{"formula": "Cl-loss channel forming ZrCl3(PH3)⁻ in DEA to gaseous ZrCl4(PH3)", "xc": "r2SCAN-D4//ωB97X-D3(BJ)", "remark": "not checked against measurements", "thermochemical threshold energy at 0 K [eV]": 3.22}
{"formula": "BN", "sg": "F-43m", "case": "vacancy of N next to interstitial H, charge 0", "xc": "DFT (r2SCAN)", "Bader charge of B (one atom 1.4 Å from the defect's centre) [e]": 2.05, "Bader charge of B (mean over 3 atoms 1.8 Å from the defect's centre) [e]": 1.78, "Bader charge of N (mean over 3 atoms 2.4 Å from the defect's centre) [e]": -2.20, "Bader charge of N (mean over 6 atoms 2.5 Å from the defect's centre) [e]": -2.19, "Bader charge of N (mean over 2 atoms 2.9 Å from the defect's centre) [e]": -2.24, "Bader charge of B (mean over 3 atoms 3.7 Å from the defect's centre) [e]": 2.20}
{"formula": "amorphous phase of InGaZnO4 (270 K/ps quench)", "case": "Zn atom (bonded to 4 O at 1.87 to 2.14 Å), pristine, quenched model 5", "xc": "r2SCAN with semicore states", "remark": "such values missed their lab check; a learned potential made the glass", "quadrupole coupling C_Q of ⁶⁷Zn [MHz]": 30.4}
{"formula": "a-InGaZnO (In:Ga:Zn = 1:3:6)", "case": "O atom (bonded to 2 Ga and 1 Zn at 1.82 to 2.04 Å) (the lower in coupling of 2 such), pristine, quenched model 1", "xc": "LAK on r2SCAN geometries", "remark": "such values missed their lab check; a learned potential made the glass", "quadrupole coupling C_Q of ¹⁷O [MHz]": 4.61}